Computed values

GaGeO3 (P-31m), O vacancy by r2SCAN with HSE06 band edges → emission linewidth at 300 K for electron capture by the +1 charge state 0.63 eV
monoclinic gallium sesquioxide, substitutional sodium on the gallium site (Na<sub>Ga</sub>), crystallographic site 4i, (x, y, z) = (0.34, 0, 0.19) by HSE → emission linewidth at 300 K for electron capture by the -1 charge state 0.68 eV
La<sub>2</sub>SiO<sub>5</sub> (lanthanum monosilicate) (C2/c, #15), substitutional aluminum on the silicon site (Al<sub>Si</sub>) by r2SCAN with HSE06 band edges → emission linewidth at 300 K for electron capture by the 0 charge state 0.70 eV
ordered ZnSe<sub>0.875</sub>S<sub>0.125</sub> (F-43m, #216), interstitial sulfur (S<sub>i</sub>) by HSE → emission linewidth at 300 K for electron capture by the +1 charge state 0.38 eV
schafarzikite-type MgSb<sub>2</sub>O<sub>4</sub>, substitutional nickel on the magnesium site (Ni<sub>Mg</sub>) by r2SCAN with HSE06 band edges → emission linewidth at 300 K for electron capture by the +1 charge state 0.64 eV
BiSrO<sub>2</sub>Br (Cmcm, #63), vacant bismuth site (Va<sub>Bi</sub>) by r2SCAN with HSE06 band edges → emission linewidth at 300 K for electron capture by the -2 charge state 0.55 eV
MgO (Fm-3m), In on Mg's site by HSE (remark: further charges may be stable) → luminescence band width at 300 K for capture of a hole by the defect with charge 0 0.80 eV
NbO(AsO4) (P4/n), Ti on Nb's site by r2SCAN with HSE06 band edges (remark: further charges may be stable) → emission linewidth at 300 K for electron capture by the 0 charge state 0.80 eV
chalcostibite copper antimony disulphide, substitutional cobalt on the copper site (Co<sub>Cu</sub>) by r2SCAN+rVV10 with HSE06 band edges → luminescence band width at 300 K for capture of a hole by the defect with charge 0 0.25 eV
CuAlTe<sub>2</sub> (copper aluminium ditelluride) (I-42d, #122), substitutional europium on the copper site (Eu<sub>Cu</sub>) by r2SCAN+rVV10 with HSE06 band edges (remark: further charges may be stable) → luminescence band width at 300 K for capture of a hole by the defect with charge 0 0.40 eV
hexagonal GaInO<sub>3</sub>, substitutional magnesium on the indium site (Mg<sub>In</sub>) by r2SCAN with HSE06 band edges → emission linewidth at 300 K for electron capture by the 0 charge state 0.62 eV
ZnCaSi<sub>2</sub>O<sub>6</sub> clinopyroxene, substitutional aluminum on the silicon site (Al<sub>Si</sub>) by r2SCAN with HSE06 band edges → emission linewidth at 300 K for electron capture by the 0 charge state 0.72 eV
InP (indium monophosphide), phosphorus-on-indium antisite (P<sub>In</sub>) by DD-RSH-CAM → luminescence band width at 300 K for capture of a hole by the defect with charge +1 0.32 eV
ferroelectric lithium metaniobate, substitutional lanthanum on the lithium site (La<sub>Li</sub>) by DD-RSH-CAM (remark: further charges may be stable) → emission linewidth at 300 K for electron capture by the +3 charge state 0.83 eV
wollastonite-type calcium metagermanate, substitutional nitrogen on the oxygen site (N<sub>O</sub>), crystallographic site 2i, (x, y, z) = (0.26, 0.32, 0.27) by r2SCAN with HSE06 band edges (remark: further charges may be stable) → luminescence band width at 300 K for capture of a hole by the defect with charge -1 0.68 eV
Rh2O3(II)-type aluminum(III) oxide, substitutional beryllium on the aluminum site (Be<sub>Al</sub>) by r2SCAN with HSE06 band edges (remark: further charges may be stable) → emission linewidth at 300 K for electron capture by the 0 charge state 0.85 eV